DFT results

Compound	Space group	Functional	Mass density [g/cm³]	Cohesive energy per atom [eV per atom]	Density of states at the Fermi level [per eV per atom]
Zr3Be4Te	P-6m2	r2SCAN	5.57	4.75	0.344